DFT results

formula & symmetry & case & functional & volume [Å³ per atom] \\
\hline
Si4GeSn3 & P3m1 & -0.8% biaxial strain in the (0001) plane & r2SCAN+D3(BJ) & 25.2 \\
trigonal SnCd3STe3 & P3m1, No. 156 & +1.6% biaxial strain in the (11-20) plane & MS0 & 34.2 \\
hexagonal PdAg3 & P63/mmc, No. 194 & - & vdW-DF2 & 19.1 \\
PtSeTe & C2/m & - & vdW-DF3-opt1 & 22.9 \\
monoclinic AuAg4CuSn4 & Pm, No. 6 & at 2 GPa & GGA-PBEsol & 20.2 \\
Ti2TaNbCo4Al4 & Cm & - & r²SCAN & 13.8 \\
Ge2Si2C & Imm2 & -1.2% biaxial strain in the (100) plane & GGA-PBEsol & 16.6 \\
monoclinic Al4SiO8 & C2/m, No. 12 & - & rigid-ion Morse (force field) & 9.2 \\